r2SCAN-L predicts that the neutral point defect N_i in Al2Ta4CN (P-3m1, trigonal) (32-atom cell, μ_i = μ_i(pure element)) (remark: doubtful: it includes the strain energy of another functional's geometry) has a formation energy of -1.42 eV. LDA gives a neutral S vacancy (site 2 of 2) in Pb7S4Se3 (C2/m) (42-atom cell, from the pure elements) a formation energy of 2.36 eV. r2SCAN+rVV10 gives the neutral point defect In_Au in In3AgAu3Pd2 (P-62m, hexagonal) (27-atom cell, μ_i = μ_i(pure element)) (remark: doubtful) a formation energy of -0.11 eV. r2SCAN+SOC gives the neutral point defect V_Pd in ZnPd2Sr (C2/m, monoclinic) (36-atom cell, μ_i = μ_i(pure element)) (remark: doubtful: it includes the strain energy of another functional's geometry) a formation energy of 1.91 eV. PBEsol gives the neutral point defect V_Ge in InAgGeO4 (I-4, tetragonal) (28-atom cell, μ_i = μ_i(pure element)) a formation energy of 8.49 eV. PBEsol predicts that the neutral point defect Ga_Ge (5-fold site) in Ga4AgBa2Ge3 (P-4m2, tetragonal) (30-atom cell, μ_i = μ_i(pure element)) has a formation energy of -0.15 eV. r²SCAN predicts that the neutral point defect Ti_Ta in MoTa2Ti6 (P-3, trigonal) (27-atom cell, μ_i = μ_i(pure element)) has a formation energy of -0.19 eV. r2SCAN+rVV10 gives the neutral point defect V_Mg in Zn4LaMg2 (I4/mmm, tetragonal) (28-atom cell, μ_i = μ_i(pure element)) a formation energy of 0.71 eV.